Simulation summary

Compound & Symmetry & Method & Result \\
\hline
Y$_{2}$Ga$_{2}$Te & R$\bar{3}$m & r2SCAN meta-GGA & reflectivity at 450 nm 44 %; reflectivity at 550 nm 50 %; reflectivity at 633 nm 46 %; reflectivity at 650 nm 45 % \\
C5H4LiNO3S & P-1 & r2SCAN+rVV10 & conduction-band density-of-states effective mass 9.0 m0; effective density of states at the conduction band edge at 300 K 6.8e+20 per cm³; energy distance from the lowest conduction band to the next 0.00 eV; hole mass 26 m0; valence-band density-of-states effective mass 15 m0; VB effective density of states at 300 K 1.5e+21 per cm³ \\
Sc$_{4}$Se$_{3}$S & Cmmm & r2SCAN meta-GGA & G-modulus 46.8 GPa; Young's modulus E 120 GPa; Poisson's ratio 0.28; mass per unit volume 4.72 g/cm3; hydrostatic bulk modulus 91.1 GPa; universal anisotropy factor A$_{U}$ 1.4 \\
thallium chloroplatinate & Fm$\bar{3}$m, no. 225 & HSE06 hybrid DFT & theoretical band gap 2.58 eV \\